Calculated properties

Q: What does DD-r²SCAN give for Co(Hf) in monoclinic HfO₂ (net spin 4 μB at charge -1 and 3 μB at charge -2) (remark: such values missed their lab check)?
A: The emission FWHM at 0 K for electron capture in charge state -1 is 0.55 eV.

Q: What does HISS give for Agᵢ in β-Si₃N₄ (net spin 1 μB at charge 0 and 0 μB at charge -1) (remark: such values missed their lab check)?
A: The photoluminescence linewidth at 0 K for recombination of a valence-band hole with the defect in charge state -1 is 0.62 eV.

Task: estimate the DD-r²SCAN result for Ge(N) in hexagonal GaN (net spin 3 μB at charge +2 and 2 μB at charge +1, in a metastable form at charge +1) (remark: such values missed their lab check).
Answer: photoluminescence linewidth at 0 K for recombination of a valence-band hole with the defect in charge state +1 0.37 eV

Task: estimate the HSE result for Pt(Si) in alpha-quartz SiO₂ (space group P3₂21) (net spin 1 μB at charge +1 and 2 μB at charge 0) (remark: the spin is unsure; a lower electronic state was found; such values missed their lab check).
Answer: emission FWHM at 0 K for electron capture in charge state +1 0.59 eV

Task: estimate the HSE result for Sb(Ga) in InGaZnO₄ (space group P2/m) (with its cations ordered, net spin 1 μB at charge +1 and 0 μB at charge 0) (remark: one charge is never the lowest (negative U); such values missed their lab check).
Answer: photoluminescence linewidth at 0 K for recombination of a valence-band hole with the defect in charge state 0 0.47 eV

Q: What does DD-r²SCAN give for Cd(Si) in 4H-SiC (on the hexagonal site of Si, net spin 2 μB at charge 0 and 1 μB at charge -1) (remark: such values missed their lab check)?
A: The emission FWHM at 0 K for electron capture in charge state 0 is 0.37 eV and the photoluminescence linewidth at 0 K for recombination of a valence-band hole with the defect in charge state -1 is 0.33 eV.

Q: What does HSE give for Scᵢ in c-Si (net spin 1 μB at charge +2 and 2 μB at charge +1) (remark: the spin is unsure; such values missed their lab check)?
A: The emission FWHM at 0 K for electron capture in charge state +2 is 0.09 eV and the photoluminescence linewidth at 0 K for recombination of a valence-band hole with the defect in charge state +1 is 0.09 eV.

Q: What does HSE give for V(O) in beta-Ga₂O₃ (on the O site with 3 Ga neighbours at a mean 1.91 Å, net spin 1 μB at charge +1 and 0 μB at charge 0, in a metastable form at charge 0) (remark: one charge is never the lowest (negative U); the host also self-traps holes; such values missed their lab check)?
A: The photoluminescence linewidth at 0 K for recombination of a valence-band hole with the defect in charge state 0 is 0.52 eV.